DFT results

Task: estimate the r²SCAN on HSE06 geometries result for the Hf-Hf pair (Hf(Si)–Hf(Si)) in alpha-quartz silicon(IV) oxide (P3_221) (charge +1, spin 1/2, about C1 symmetry, nucleus: Si with 4 O at 1.60 to 1.61 Å, 3.29 Å from the atom with the most spin).
Answer: Voronoi atomic spin population ρ 0.000 electrons